Calculated properties

We ran r²SCAN + spin-orbit coupling on La3(BO3)S3 in P-1 and found that its intrinsic Seebeck coefficient at 900 K with DOS scattering is -983 uV/K.
When CuIn2AsS2 in I-4m2 is calculated with HSE06 + spin-orbit coupling, the intrinsic Seebeck coefficient at 600 K with DOS scattering is -493 uV/K and the intrinsic Seebeck coefficient at 900 K with DOS scattering is -309 uV/K.
When KCuS in Pnma is calculated with r²SCAN + spin-orbit coupling, the intrinsic Seebeck coefficient at 900 K with DOS scattering is -936 uV/K.
We ran HSE06 + spin-orbit coupling on Re2SbO6 in C2/c and found that its intrinsic Seebeck coefficient at 300 K with DOS scattering is 4 uV/K.
When CuAsO3 in R-3 is calculated with HSE06 + spin-orbit coupling (remark: The holes are so heavy that they may hop rather than move in bands, which the calculation assumes), the intrinsic Seebeck coefficient at 600 K with DOS scattering is -552 uV/K and the intrinsic Seebeck coefficient at 900 K with DOS scattering is -335 uV/K.
We ran HSE06 + spin-orbit coupling on TlScS2 in P63/mmc and found that its intrinsic Seebeck coefficient at 600 K with DOS scattering is 1061 uV/K.
When BaSnS2 in P21/c is calculated with r²SCAN + spin-orbit coupling, the intrinsic Seebeck coefficient at 900 K with DOS scattering is -142 uV/K.
We ran HSE06 + spin-orbit coupling on Li3Ag2Ge3 in Pn-3m and found that its intrinsic Seebeck coefficient at 300 K with DOS scattering is 5 uV/K and its intrinsic Seebeck coefficient at 600 K with DOS scattering is 8 uV/K.
We ran r²SCAN + spin-orbit coupling on Sr4ZrN4 in P-1 (remark: The undoped crystal's own electrons and holes change the coefficient by 10 μV/K or more up to 10¹⁸ per cm³ at 900 K, and the second set's often at heavier doping and lower temperature too. Those values hang on the gap, and on giving electrons and holes the same relaxation time. r2SCAN usually makes a gap too narrow. HSE06 gives these bands a gap of 1.76 eV) and found that its intrinsic Seebeck coefficient at 600 K with DOS scattering is -1069 uV/K.
When AlAsS3 in C2/m is calculated with HSE06 + spin-orbit coupling, the intrinsic Seebeck coefficient at 900 K with DOS scattering is -978 uV/K.
When hexagonal GeSb2Te4 in R-3m is calculated with r²SCAN + spin-orbit coupling (remark: The undoped crystal's own electrons and holes change the coefficient by 10 μV/K or more up to 10¹⁸ per cm³ at 300 K, up to 10¹⁹ at 600 K and up to 10²⁰ at 900 K, and the second set's often at heavier doping and lower temperature too. Those values hang on the gap, and on giving electrons and holes the same relaxation time. r2SCAN usually makes a gap too narrow. HSE06 gives these bands a gap of 0.21 eV), the intrinsic Seebeck coefficient at 300 K with DOS scattering is 41 uV/K, the intrinsic Seebeck coefficient at 600 K with DOS scattering is 21 uV/K and the intrinsic Seebeck coefficient at 900 K with DOS scattering is 14 uV/K.
We ran r²SCAN + spin-orbit coupling on YNbPd2Sn2 in Pmn2_1 (remark: The undoped crystal's own electrons and holes change the coefficient by 10 μV/K or more up to 10¹⁹ per cm³ at 600 K and up to 10²⁰ at 900 K, and the second set's often at heavier doping and lower temperature too. Those values, of which some even have their sign reversed, hang on the gap, and on giving electrons and holes the same relaxation time. HSE06 gives these bands a gap of 0.54 eV) and found that its intrinsic Seebeck coefficient at 300 K with DOS scattering is -191 uV/K.
We ran HSE06 + spin-orbit coupling on Ba2ZrTaS6 in P2_1/c and found that its intrinsic Seebeck coefficient at 300 K with DOS scattering is -2 uV/K, its intrinsic Seebeck coefficient at 600 K with DOS scattering is -6 uV/K and its intrinsic Seebeck coefficient at 900 K with DOS scattering is -9 uV/K.
We ran r²SCAN + spin-orbit coupling on Ag4Bi2O5 in Pnna and found that its intrinsic Seebeck coefficient at 900 K with DOS scattering is -952 uV/K.
We ran HSE06 + spin-orbit coupling on Rb2SnAs2 in Ibam and found that its intrinsic Seebeck coefficient at 900 K with DOS scattering is -883 uV/K.
We ran r²SCAN + spin-orbit coupling on Sc2Rh5GaB2 in P4/mbm (remark: The undoped crystal's own electrons and holes change the coefficient by 10 μV/K or more up to 10²¹ per cm³ at 300 K, up to 10²¹ at 600 K and up to 10²¹ at 900 K, and the second set's often at heavier doping and lower temperature too. Those values hang on the overlap, and on giving electrons and holes the same relaxation time. r2SCAN can close a real gap) and found that its intrinsic Seebeck coefficient at 300 K with DOS scattering is -3 uV/K, its intrinsic Seebeck coefficient at 600 K with DOS scattering is -6 uV/K and its intrinsic Seebeck coefficient at 900 K with DOS scattering is -7 uV/K.